When an In atom (neighbours O at 2.10, 2.14, 2.14 and 2.21 Å; H at 1.80 Å; nearest metal In at 3.32 Å; 1.8 Å from the defect) at an O vacancy with one H 3.1 Å away (charge -1; as H on metal; the missing O was bonded to 4 In; the metals nearest to the vacant site are In at 1.7 Å, In at 1.9 Å, In at 2.2 Å, In at 3.1 Å and In at 3.7 Å) in amorphous In-Ga-Zn oxide (In:Ga:Zn = 10:1:1) is calculated with r²SCAN (remark: not checked against measurements; a learned potential made the glass; it may ionize in a larger cell; metals trap two of the electrons, and in HSE06 such forms are almost never as stable as charge +1; without the cell's charged background, about 0.2 eV higher per unit of positive charge; with the core hole its sign may differ), the initial-state In 1s core-level shift (CLS) from the mean In binding energy in the defect-free film is 0.33 eV and the In 1s BE shift (initial state only, same atom, defective minus pristine) is -0.03 eV.

We ran r²SCAN on an In atom (bonded to 5 O; to 6 O without the defect; 2.48 Å from the defect) at an O vacancy (charge +2; the missing O was bonded to 3 In and 1 Ga; nearest metals In at 2.3 Å, In at 2.4 Å, Ga at 2.4 Å, In at 2.5 Å and Ga at 3.7 Å) in amorphous In-Ga-Zn oxide (In:Ga:Zn = 3:2:1) (remark: not checked against measurements; a learned potential made the glass; without the cell's charged background, about 0.2 eV higher per unit of positive charge; with the core hole its sign may differ) and found that its initial-state In 1s core-level shift (CLS) from the mean In binding energy in the defect-free film is -0.20 eV and its In 1s BE shift (initial state only, same atom, defective minus pristine) is 0.49 eV.

When an In atom (bonded to 6 O; 3.43 Å from the defect) at interstitial H (charge +1; as a hydroxyl; nearest metals Zn at 2.5 Å, In at 2.6 Å, In at 2.6 Å, In at 2.7 Å and In at 3.1 Å) in indium zinc oxide (amorphous, 1 In per 1 Zn) is calculated with r²SCAN (remark: not checked against measurements; a learned potential made the glass; includes a lasting rearrangement of the glass; without the cell's charged background, about 0.2 eV higher per unit of positive charge; with the core hole its sign may differ), the initial-state In 1s core-level shift (CLS) from the mean In binding energy in the defect-free film is 0.08 eV and the In 1s BE shift (initial state only, same atom, defective minus pristine) is 0.42 eV.

We ran r²SCAN on an In atom (bonded to 6 O; 3.78 Å from the defect) at an O vacancy (charge 0; the missing O was bonded to 1 In and 2 Ga; nearest metals Ga at 1.7 Å, Ga at 2.0 Å, In at 2.4 Å, In at 2.9 Å and Ga at 3.7 Å) in indium gallium oxide (amorphous, 2 In per 1 Ga) (remark: not checked against measurements; a learned potential made the glass; it may ionize in a larger cell; with the core hole its sign may differ) and found that its initial-state In 1s core-level shift (CLS) from the mean In binding energy in the defect-free film is 0.64 eV and its In 1s BE shift (initial state only, same atom, defective minus pristine) is 0.05 eV.

We ran r²SCAN on an In atom (with a share of the trapped electrons; neighbours O at 2.16, 2.16, 2.19 and 2.33 Å; nearest metal In at 2.93 Å; 1.87 Å from the defect) at an O vacancy (charge 0; the missing O was bonded to 3 In; nearest metals In at 1.5 Å, In at 1.9 Å, In at 2.7 Å, In at 2.8 Å and Zn at 2.9 Å) in indium zinc oxide (amorphous, 5 In per 1 Zn) (remark: not checked against measurements; a learned potential made the glass; with the core hole its sign may differ) and found that its initial-state In 1s core-level shift (CLS) from the mean In binding energy in the defect-free film is 0.55 eV and its In 1s BE shift (initial state only, same atom, defective minus pristine) is 0.49 eV.

We ran r²SCAN on an In atom (with a share of the trapped electrons; neighbours O at 2.17, 2.22 and 2.23 Å; nearest metal Zn at 2.58 Å; 1.42 Å from the defect) at an O vacancy with one H 2.7 Å away (charge -1; as H on metal; the missing O was bonded to 1 In and 3 Zn; the metals nearest to the vacant site are In at 1.4 Å, Zn at 2.2 Å, Zn at 2.4 Å, Zn at 3.0 Å and In at 3.2 Å) in amorphous InGaZnO4 (a-InGaZnO4) (remark: not checked against measurements; a learned potential made the glass; metals trap two of the electrons, and in HSE06 such forms are almost never as stable as charge +1; includes a lasting rearrangement of the glass; without the cell's charged background, about 0.2 eV higher per unit of positive charge; with the core hole its sign may differ) and found that its initial-state In 1s core-level shift (CLS) from the mean In binding energy in the defect-free film is 0.19 eV and its In 1s BE shift (initial state only, same atom, defective minus pristine) is 0.20 eV.

When an In atom (with a share of the trapped electrons; neighbours O at 2.12, 2.12, 2.13 and 2.16 Å; nearest metal Ga at 3.07 Å; 2.04 Å from the defect) at an O vacancy (charge 0; the missing O was bonded to 2 In and 2 Ga; nearest metals Ga at 1.6 Å, In at 2.0 Å, In at 2.2 Å, Ga at 2.2 Å and Zn at 3.5 Å) in amorphous In-Ga-Zn oxide (In:Ga:Zn = 2:3:1) is calculated with r²SCAN (remark: not checked against measurements; a learned potential made the glass; with the core hole its sign may differ), the initial-state In 1s core-level shift (CLS) from the mean In binding energy in the defect-free film is 0.34 eV and the In 1s BE shift (initial state only, same atom, defective minus pristine) is 0.27 eV.

We ran r²SCAN on an In atom (with a share of the trapped electrons; neighbours O at 2.08, 2.14 and 2.17 Å; nearest metal In at 2.93 Å; 5.39 Å from the defect) at interstitial H (charge -1; as a hydroxyl; nearest metals Ga at 2.5 Å, In at 2.6 Å, In at 2.6 Å, Ga at 2.6 Å and In at 3.1 Å) in amorphous multicomponent oxide with In, Ga and Zn cations in a mole ratio of 3:1:1 (remark: not checked against measurements; a learned potential made the glass; metals trap two of the electrons, and in HSE06 such forms are almost never as stable as charge +1; without the cell's charged background, about 0.2 eV higher per unit of positive charge; with the core hole its sign may differ) and found that its initial-state In 1s core-level shift (CLS) from the mean In binding energy in the defect-free film is 0.54 eV and its In 1s BE shift (initial state only, same atom, defective minus pristine) is 0.46 eV.